DFT results

## ScNbO4 [C2/c]
WC results
remark: doubtful: it includes the strain energy of another functional's geometry
energy relative to the P-4m2 phase: -87.09 meV per atom